First-principles data

Formula, Case, Method, Remark, E − 0.5 E(perovskite BaTiO3) − 0.5 E(perovskite BaSnO3) [meV per formula unit]
(110) BaTiO3/BaSnO3 perovskite SL, "period of 1 + 1 cation planes, relaxed to zero stress", HSE06 on r2SCAN+rVV10 geometries, not checked against measurements, -18.2